RuZnCd5 [Immm] was studied in PET-OMat-S (machine-learned potential) (remark: doubtful: the cell and its end members may not have kept one structure), where its ΔH_mix relative to RuZn6 (Fm-3m) and RuCd6 (Fm-3m) equals 36.57 meV/atom.
Within SCAN+rVV10, RuZn3Cd3 [C2/m] (remark: doubtful: it includes the strain energy of another functional's geometry) is found to have a ΔH_mix relative to RuZn6 (Fm-3m) and RuCd6 (Fm-3m) of 85.11 meV/atom.